With AM05, we obtain for As1 K1 Na1 Rb1 (No. 216) a D(E) averaged from about 0.2 eV below to about 0.2 eV above E_F of 1.070 states/eV per atom, a Fermi-surface average of v_F of 0.780 10⁵ m/s, a C11 of 11.92 GPa, a C12 of 15.00 GPa and a C44 of 4.34 GPa.
Calculations on RbMgCsF4 (I4mm) with DFT (PBEsol) (remark: without LO-TO splitting) yield a highest phonon wavenumber at q = 0 (without LO–TO splitting) of 430 cm⁻¹.
With HSE06 hybrid DFT, we obtain for Cs2 I4 Se1 (No. 139) a formation energy from the elements of -1.05 eV per atom.
Calculations on Mn5Si (Cmmm) with DFT (PBEsol) yield a B_0 of 262 GPa.
With r2SCAN meta-GGA, we obtain for Ta2SiGe (P2/m) an atomic volume of 16.1 Å³/atom.
Calculations on Ga1 Ir4 Mg1 Zn2 (No. 123) with DFT (PBEsol) yield a B_0 of 216 GPa.
With GW (G₀W₀@PBE), we obtain for La1 Li2 Na1 P2 (No. 164) a computed E_g^dir of 1.673 eV.
With r2SCAN meta-GGA, we obtain for Al1 Na1 Po1 Te1 (No. 46) a theoretical density of 5.233 g/cm^3, a mean nearest-neighbour distance of 2.880 Å, an a of 6.950 Å, a unit-cell edge length b of 8.360 Å, a c-axis lattice parameter of 8.445 Å and a mean Po–neighbor distance (2 nearest neighbors) of 2.737 Å.
Calculations on Re1 V3 (No. 225) with r2SCAN meta-GGA yield a theoretical density of 10.44 g/cm^3, a mean nearest-neighbour distance of 2.597 Å, an a of 5.997 Å and an avg. NN distance at the Re site (8 neighbors) of 2.597 Å.
Calculations on Li1 Te2 V1 (No. 194) with PET-OMAD-S (machine-learned potential) yield a frequency of the lowest Γ-point optical mode (negative values denote imaginary frequencies) of 36.28 cm⁻¹.
Calculations on Al4 As1 Ga1 Sb4 (No. 160) (+3% (0001) biaxial strain, out-of-plane dimension fixed) with HSE06 hybrid DFT yield a strain energy E_s of 20.99 meV atom⁻¹ and an average in-plane stress (tensile positive) of 3.733 GPa.
Calculations on Ag1 Cu2 Pt1 (No. 99) with DFT (PBEsol) yield a θ_D from elastic constants of 274.0 K.
With r2SCAN meta-GGA, we obtain for beta-NaFeO2-type magnesium silicon nitride (uniaxial strain ε = +2.4% along [100]) a frequency of the lowest Γ-point optical mode (negative values denote imaginary frequencies) of 216.9 cm⁻¹, an average ε_∞ of 4.085 and an orientationally averaged refractive index in the long-wavelength limit of 2.021.
With r2SCAN+rVV10, we obtain for Be1 Hg4 S3 Te2 (No. 160) an atomic volume of 26.6 Å³/atom.
With RPA@r2SCAN, we obtain for K2SO4 (I4/mmm) a formation energy from the elements of -1.05 eV per atom. In the lab, K2SO4 (Pnma) shows a formation enthalpy of -343 kcal/mol (298 K).
Calculations on Ga3 Hf2 Zr1 (No. 65) (+2.25% (001) biaxial strain, out-of-plane dimension fixed) with DFT (PBEsol) yield a frequency of the lowest Γ-point optical mode (negative values denote imaginary frequencies) of 100.9 cm⁻¹.